First-principles data

BAs (space group F-43m) doped with Zn to 2.3×10²¹ cm⁻³ (6.25% substitution of B), neutral dopants in a periodic supercell, undoped r2SCAN lattice parameters, without SOC by LAK on r²SCAN geometries (remark: not checked against measurements) -> unfolded spectral weight at the Fermi level 62 %, proportion of the band's wavefunction weight on Zn sites at E = EF 10 %, band weight on replaced host atom (undoped, at FS) 2.8 %